DFT results

α-quartz silica in P3_221, vacancy-H pair (V(O)–H(i)), charge +1, C1 symmetry, local vibrational mode: the highest of 2 found about its light atoms, mainly a stretch of Si-H | PBEsol at r2SCAN's lattice (remark: further local modes may be missing) | harmonic wavenumber 2246 cm-1
4H-SiC(0001) with each surface Si atom singly terminated by hydrogen, band of the symmetric Si-C stretch of CH3 bonded to Si (one mode per cell) at the reacting site after the step Si-H* + SiMe3(NMe2) → Si-SiMe3* + HNMe2, cell area 1.0 nm² | PBEsol (remark: the product may have lower forms) | harmonic wavenumber 632 cm-1